Calculated properties

HSE06 run on theta-Al₂O₃ [C2/m, #12], Si_Al–Mg_Al pair, most stable geometry for each charge state (remark: the pair may not be bound; not checked against measurements) finished: relaxation volume (charge -2, Fermi level at the valence band top) = 10.1 Å³, relaxation volume (charge -2, Fermi level at the conduction band bottom) = -4.5 Å³, slope of the formation energy with tensile biaxial strain in the (001) plane (charge -2, Fermi level at the valence band top) = -101 meV/%, slope of the formation energy with tensile strain under uniaxial stress along [100] (charge -2, Fermi level at the valence band top) = -79 meV/%
r2SCAN run on ordered Hf₀.₅Zr₀.₅O₂ [Pc, #7], Y_Hf–La_Zr pair, atomically ordered alloy, global-minimum geometry for each charge state q (remark: the pair may not be bound; not checked against measurements) finished: relaxation volume (charge -2, Fermi level at the valence band top) = 22.0 Å³, relaxation volume (charge -2, Fermi level at the conduction band bottom) = 17.8 Å³, slope of the formation energy with tensile biaxial strain in the (001) plane (charge -2, Fermi level at the valence band top) = -378 meV/%, slope of the formation energy with tensile strain under uniaxial stress along [100] (charge -2, Fermi level at the valence band top) = -60 meV/%
DD-r2SCAN run on 4H-SiC, N_C–Be_Si pair, most stable geometry for each charge state (remark: not checked against measurements) finished: relaxation volume (charge 0) = -3.3 Å³, slope of the formation energy with tensile biaxial strain in the (001) plane (charge 0) = 110 meV/%, slope of the formation energy with tensile strain under uniaxial stress along [100] (charge 0, minimum over orientations) = 21 meV/%, slope of the formation energy with tensile strain under uniaxial stress along [100] (charge 0, maximum over orientations) = 55 meV/%